Rh3 cluster on Cu(100), best structure from the search, no reaction with the substrate
functional: PBEsol
remark: the same calculation in r2SCAN+rVV10 missed its lab check
average adatom–adatom binding energy per atom of the cluster, isolated-adatom reference (positive = attractive): 0.52 eV
E_(N−1) + E_1 − E_N (adsorbed clusters and isolated adatom): 0.88 eV
formation energy per atom with respect to bulk metal: 1.29 eV
binding energy per atom relative to free atoms (positive = bound): 5.38 eV

Ni cluster of 3 atoms on θ-TaN(0001) with the next N layer fully replaced by NH, best structure from the search, no reaction with the substrate
functional: r²SCAN+rVV10
remark: this method missed its lab check; a much lower form may have been missed; rests on an intact structure that is metastable against reacting with the surface; the program warned about an electronic state; the slab's magnetism may be an artefact; an idealized termination
average adatom–adatom binding energy per atom of the cluster, isolated-adatom reference (positive = attractive): 0.14 eV
E_(N−1) + E_1 − E_N (adsorbed clusters and isolated adatom): 0.87 eV
formation energy per atom with respect to bulk metal: 2.06 eV
binding energy per atom relative to free atoms (positive = bound): 2.79 eV

a 6-atom Cu cluster on Ge(100)-(2×1), with one H on each dimer atom, lowest form found, unreacted with the surface
functional: HSE06+D3(BJ)//r²SCAN+rVV10
remark: the same calculation in r2SCAN+rVV10 missed its lab check; an atom lies within the surface; includes the cost of raising sunken adatoms to the surface; a larger cell may hold a lower, longer shape; rests on an intact structure that is metastable against reacting with the surface; the program warned about an electronic state
average adatom–adatom binding energy per atom of the cluster, isolated-adatom reference (positive = attractive): 0.87 eV

a 4-atom Au cluster on bare wurtzite ZnO(10-10), lowest form found, unreacted with the surface
functional: HSE06+D3(BJ)//r²SCAN+rVV10
remark: the same calculation in r2SCAN+rVV10 missed its lab check; a larger cell may hold a lower, longer shape
average adatom–adatom binding energy per atom of the cluster, isolated-adatom reference (positive = attractive): 1.04 eV
binding energy per atom relative to free atoms (positive = bound): 2.46 eV
fragmentation energy, N → 2 + 2 atoms, both fragments adsorbed: 0.52 eV

Sn_2 cluster on 1L-WSe2, best structure from the search, no reaction with the substrate
functional: r²SCAN+rVV10
remark: this method missed its lab check
average adatom–adatom binding energy per atom of the cluster, isolated-adatom reference (positive = attractive): 0.82 eV
E_(N−1) + E_1 − E_N (adsorbed clusters and isolated adatom): 1.65 eV
binding energy per atom relative to free atoms (positive = bound): 1.80 eV

2-atom Pt cluster on a single sheet of h-BN, best structure from the search, no reaction with the substrate
functional: rev-vdW-DF2
remark: the same calculation in r2SCAN+rVV10 missed its lab check
average adatom–adatom binding energy per atom of the cluster, isolated-adatom reference (positive = attractive): 0.70 eV
E_(N−1) + E_1 − E_N (adsorbed clusters and isolated adatom): 1.40 eV
formation energy per atom with respect to bulk metal: 3.40 eV

Au_3 cluster on 1L-WS2, best structure from the search, no reaction with the substrate
functional: PBEsol
remark: the same calculation in r2SCAN+rVV10 missed its lab check
average adatom–adatom binding energy per atom of the cluster, isolated-adatom reference (positive = attractive): 1.13 eV
E_(N−1) + E_1 − E_N (adsorbed clusters and isolated adatom): 1.21 eV
formation energy per atom with respect to bulk metal: 1.70 eV
binding energy per atom relative to free atoms (positive = bound): 2.03 eV

adsorbed cobalt cluster of 6 atoms on the clean Ti-terminated TiN(111) surface, best structure from the search, no reaction with the substrate
functional: PBEsol
remark: the same calculation in r2SCAN+rVV10 missed its lab check; includes a change of the slab's own moment; the program warned about an electronic state; the slab's magnetism may be an artefact
average adatom–adatom binding energy per atom of the cluster, isolated-adatom reference (positive = attractive): 0.33 eV
E_(N−1) + E_1 − E_N (adsorbed clusters and isolated adatom): 0.71 eV

a 4-atom Pd cluster on α-cristobalite SiO2(101) with 4.9 single silanols per nm², lowest form found, unreacted with the surface
functional: r²SCAN+rVV10
remark: this method missed its lab check; may include a change of the surface itself
average adatom–adatom binding energy per atom of the cluster, isolated-adatom reference (positive = attractive): 0.86 eV
binding energy per atom relative to free atoms (positive = bound): 2.32 eV
fragmentation energy, N → 2 + 2 atoms, both fragments adsorbed: 2.41 eV

W_6 cluster on 1L-MoTe2, best structure from the search, no reaction with the substrate
functional: rev-vdW-DF2
remark: the same calculation in r2SCAN+rVV10 missed its lab check; an atom lies within the surface; includes the cost of raising sunken adatoms to the surface; rests on an intact structure that is metastable against reacting with the surface
average adatom–adatom binding energy per atom of the cluster, isolated-adatom reference (positive = attractive): 0.23 eV
E_(N−1) + E_1 − E_N (adsorbed clusters and isolated adatom): 1.50 eV

a 3-atom Ru cluster on Si(100)-(2×1), with one F on each dimer atom, lowest form found, including any reaction with the surface
functional: r²SCAN+rVV10
remark: this method missed its lab check; an atom lies within the surface; it reacts with the surface, and a lower structure may well be missing
average adatom–adatom binding energy per atom of the cluster, isolated-adatom reference (positive = attractive): 0.60 eV
formation energy per atom with respect to bulk metal: 1.09 eV
binding energy per atom relative to free atoms (positive = bound): 5.58 eV

adsorbed rhodium cluster of 2 atoms on graphene, best structure from the search, no reaction with the substrate
functional: rev-vdW-DF2
remark: the same calculation in r2SCAN+rVV10 missed its lab check
average adatom–adatom binding energy per atom of the cluster, isolated-adatom reference (positive = attractive): 0.63 eV
E_(N−1) + E_1 − E_N (adsorbed clusters and isolated adatom): 1.27 eV
formation energy per atom with respect to bulk metal: 3.59 eV
binding energy per atom relative to free atoms (positive = bound): 2.52 eV

In_4 cluster on 1L-MoS2, best structure from the search, no reaction with the substrate
functional: r²SCAN+rVV10
remark: this method missed its lab check; a larger cell may hold a lower, longer shape
average adatom–adatom binding energy per atom of the cluster, isolated-adatom reference (positive = attractive): 0.46 eV
E_(N−1) + E_1 − E_N (adsorbed clusters and isolated adatom): 1.09 eV
binding energy per atom relative to free atoms (positive = bound): 1.80 eV
fragmentation energy, N → 2 + 2 atoms, both fragments adsorbed: 1.43 eV

Ir2 cluster adsorbed on clean AlN(10-10), best structure from the search, no reaction with the substrate
functional: HSE06+D3(BJ)//r²SCAN+rVV10
remark: the same calculation in r2SCAN+rVV10 missed its lab check
average adatom–adatom binding energy per atom of the cluster, isolated-adatom reference (positive = attractive): 0.90 eV
E_(N−1) + E_1 − E_N (adsorbed clusters and isolated adatom): 1.79 eV
binding energy per atom relative to free atoms (positive = bound): 4.64 eV

a 6-atom Ir cluster on Mo(110), lowest form found, unreacted with the surface
functional: r²SCAN+rVV10
remark: this method missed its lab check
average adatom–adatom binding energy per atom of the cluster, isolated-adatom reference (positive = attractive): 0.26 eV
E_(N−1) + E_1 − E_N (adsorbed clusters and isolated adatom): 0.34 eV
formation energy per atom with respect to bulk metal: -0.10 eV
binding energy per atom relative to free atoms (positive = bound): 7.68 eV
fragmentation energy, N → 4 + 2 atoms, both fragments adsorbed: 0.72 eV
fragmentation energy, N → 3 + 3 atoms, both fragments adsorbed: 0.76 eV

Pd_2 cluster on α-Al2O3(0001) hydroxylated with 15.3 bridging OH per nm², best structure from the search, no reaction with the substrate
functional: rev-vdW-DF2
remark: the same calculation in r2SCAN+rVV10 missed its lab check
average adatom–adatom binding energy per atom of the cluster, isolated-adatom reference (positive = attractive): 0.08 eV
E_(N−1) + E_1 − E_N (adsorbed clusters and isolated adatom): 0.15 eV
formation energy per atom with respect to bulk metal: 2.73 eV
binding energy per atom relative to free atoms (positive = bound): 1.29 eV

cluster of 3 W atoms on a single layer of 1T-PtSe2, best structure from the search, no reaction with the substrate
functional: rev-vdW-DF2
remark: the same calculation in r2SCAN+rVV10 missed its lab check; includes a reaction with the surface; rests on an intact structure that is metastable against reacting with the surface; the flat form isn't level
average adatom–adatom binding energy per atom of the cluster, isolated-adatom reference (positive = attractive): -2.06 eV
E_(N−1) + E_1 − E_N (adsorbed clusters and isolated adatom): -0.16 eV

Ni_4 adsorbed on pristine β-Si3N4(0001), best structure from the search, no reaction with the substrate
functional: r²SCAN+rVV10
remark: this method missed its lab check; the surface is metastable, as it has a lower form
average adatom–adatom binding energy per atom of the cluster, isolated-adatom reference (positive = attractive): 0.16 eV
E_(N−1) + E_1 − E_N (adsorbed clusters and isolated adatom): 0.26 eV
formation energy per atom with respect to bulk metal: 0.23 eV
binding energy per atom relative to free atoms (positive = bound): 4.62 eV
fragmentation energy, N → 2 + 2 atoms, both fragments adsorbed: 0.52 eV

a 3-atom W cluster on bare monoclinic HfO2(-111), lowest form found, unreacted with the surface
functional: rev-vdW-DF2
remark: the same calculation in r2SCAN+rVV10 missed its lab check; rests on an intact structure that is metastable against reacting with the surface; the flat form isn't level
average adatom–adatom binding energy per atom of the cluster, isolated-adatom reference (positive = attractive): 2.53 eV
E_(N−1) + E_1 − E_N (adsorbed clusters and isolated adatom): 3.83 eV
formation energy per atom with respect to bulk metal: 3.57 eV
binding energy per atom relative to free atoms (positive = bound): 5.16 eV

Sb_3 adsorbed on pristine β-Mo2N(001), best structure from the search, no reaction with the substrate
functional: RPBE
remark: the same calculation in r2SCAN+rVV10 missed its lab check
average adatom–adatom binding energy per atom of the cluster, isolated-adatom reference (positive = attractive): -0.59 eV
E_(N−1) + E_1 − E_N (adsorbed clusters and isolated adatom): -0.18 eV
binding energy per atom relative to free atoms (positive = bound): 3.23 eV

Ag5 cluster on Pt(111), best structure from the search, no reaction with the substrate
functional: PBEsol
remark: the same calculation in r2SCAN+rVV10 missed its lab check
average adatom–adatom binding energy per atom of the cluster, isolated-adatom reference (positive = attractive): 0.18 eV
E_(N−1) + E_1 − E_N (adsorbed clusters and isolated adatom): 0.29 eV
formation energy per atom with respect to bulk metal: 0.02 eV
binding energy per atom relative to free atoms (positive = bound): 3.07 eV
fragmentation energy, N → 3 + 2 atoms, both fragments adsorbed: 0.45 eV

Ti6 cluster on Ir(111), best structure from the search, no reaction with the substrate
functional: PBEsol
remark: the same calculation in r2SCAN+rVV10 missed its lab check; a larger cell may hold a lower, longer shape
average adatom–adatom binding energy per atom of the cluster, isolated-adatom reference (positive = attractive): -0.52 eV
E_(N−1) + E_1 − E_N (adsorbed clusters and isolated adatom): -0.57 eV
formation energy per atom with respect to bulk metal: -0.84 eV
binding energy per atom relative to free atoms (positive = bound): 6.66 eV
fragmentation energy, N → 4 + 2 atoms, both fragments adsorbed: -1.07 eV
fragmentation energy, N → 3 + 3 atoms, both fragments adsorbed: -1.26 eV

adsorbed iridium cluster of 6 atoms on the clean W-terminated WC(0001) surface, best structure from the search, no reaction with the substrate
functional: PBEsol
remark: the same calculation in r2SCAN+rVV10 missed its lab check; a larger cell may hold a lower, longer shape
average adatom–adatom binding energy per atom of the cluster, isolated-adatom reference (positive = attractive): 0.36 eV
E_(N−1) + E_1 − E_N (adsorbed clusters and isolated adatom): 0.77 eV
formation energy per atom with respect to bulk metal: -0.09 eV
binding energy per atom relative to free atoms (positive = bound): 8.47 eV
fragmentation energy, N → 4 + 2 atoms, both fragments adsorbed: 1.10 eV
fragmentation energy, N → 3 + 3 atoms, both fragments adsorbed: 0.88 eV

Mo2 cluster on Ru(0001), best structure from the search, no reaction with the substrate
functional: r²SCAN+rVV10
remark: this method missed its lab check
average adatom–adatom binding energy per atom of the cluster, isolated-adatom reference (positive = attractive): -0.11 eV
E_(N−1) + E_1 − E_N (adsorbed clusters and isolated adatom): -0.21 eV
formation energy per atom with respect to bulk metal: 1.04 eV
binding energy per atom relative to free atoms (positive = bound): 4.95 eV

Rh4 cluster adsorbed on clean MgO(100), best structure from the search, no reaction with the substrate
functional: PBEsol
remark: the same calculation in r2SCAN+rVV10 missed its lab check
average adatom–adatom binding energy per atom of the cluster, isolated-adatom reference (positive = attractive): 1.88 eV
E_(N−1) + E_1 − E_N (adsorbed clusters and isolated adatom): 2.84 eV
formation energy per atom with respect to bulk metal: 2.83 eV
binding energy per atom relative to free atoms (positive = bound): 3.85 eV
fragmentation energy, N → 2 + 2 atoms, both fragments adsorbed: 3.44 eV

a 6-atom Cu cluster on bare TiC(100), lowest form found, unreacted with the surface
functional: RPBE
remark: the same calculation in r2SCAN+rVV10 missed its lab check
average adatom–adatom binding energy per atom of the cluster, isolated-adatom reference (positive = attractive): 0.67 eV
E_(N−1) + E_1 − E_N (adsorbed clusters and isolated adatom): 0.82 eV
formation energy per atom with respect to bulk metal: 0.57 eV
binding energy per atom relative to free atoms (positive = bound): 2.47 eV
fragmentation energy, N → 4 + 2 atoms, both fragments adsorbed: 0.99 eV
fragmentation energy, N → 3 + 3 atoms, both fragments adsorbed: 0.90 eV

cluster of 3 Cu atoms on a single layer of 1T-SnS2, best structure from the search, no reaction with the substrate
functional: PBEsol
remark: the same calculation in r2SCAN+rVV10 missed its lab check; a much lower form may have been missed; rests on an intact structure that is metastable against reacting with the surface
average adatom–adatom binding energy per atom of the cluster, isolated-adatom reference (positive = attractive): -0.56 eV
E_(N−1) + E_1 − E_N (adsorbed clusters and isolated adatom): -1.30 eV
formation energy per atom with respect to bulk metal: 1.28 eV
binding energy per atom relative to free atoms (positive = bound): 2.80 eV

a 5-atom Ni cluster on monolayer MoSe2, lowest form found, unreacted with the surface
functional: r²SCAN+rVV10
remark: this method missed its lab check; rests on an intact structure that is metastable against reacting with the surface
average adatom–adatom binding energy per atom of the cluster, isolated-adatom reference (positive = attractive): 0.11 eV
E_(N−1) + E_1 − E_N (adsorbed clusters and isolated adatom): 0.18 eV
formation energy per atom with respect to bulk metal: 1.90 eV
binding energy per atom relative to free atoms (positive = bound): 2.95 eV
fragmentation energy, N → 3 + 2 atoms, both fragments adsorbed: 0.54 eV

a 2-atom Pt cluster on bare TaC(100), lowest form found, unreacted with the surface
functional: r²SCAN+rVV10
remark: this method missed its lab check
average adatom–adatom binding energy per atom of the cluster, isolated-adatom reference (positive = attractive): 0.35 eV
E_(N−1) + E_1 − E_N (adsorbed clusters and isolated adatom): 0.70 eV
formation energy per atom with respect to bulk metal: 0.69 eV
binding energy per atom relative to free atoms (positive = bound): 5.42 eV

Nb3 cluster on W(110), best structure from the search, no reaction with the substrate
functional: r²SCAN+rVV10
remark: this method missed its lab check
average adatom–adatom binding energy per atom of the cluster, isolated-adatom reference (positive = attractive): 0.34 eV
E_(N−1) + E_1 − E_N (adsorbed clusters and isolated adatom): 0.64 eV
formation energy per atom with respect to bulk metal: 0.09 eV
binding energy per atom relative to free atoms (positive = bound): 6.67 eV

cluster of 2 tantalum atoms on a (0001)-oriented 4H-SiC substrate passivated with one H per uppermost Si atom, lowest-energy configuration found, surface reaction allowed
functional: HSE06+D3(BJ)//r²SCAN+rVV10
remark: the same calculation in r2SCAN+rVV10 missed its lab check; it reacts with the surface, and a lower structure may well be missing
average adatom–adatom binding energy per atom of the cluster, isolated-adatom reference (positive = attractive): 1.06 eV
binding energy per atom relative to free atoms (positive = bound): 5.00 eV